| crystal | space group | case | functional | result |
|---|---|---|---|---|
| ordered In0.2Ga0.4Al0.4Sb | Cm, No. 8 | - | hybrid DFT (HSE06) | calculated direct band gap 1.089 eV |
| CdSn3O4 | Amm2, No. 38 | (001) in-plane biaxial strain of +2% | r2SCAN+rVV10 | density of states N(E) averaged over approximately EF ± 0.2 eV 0.030 states/eV per atom |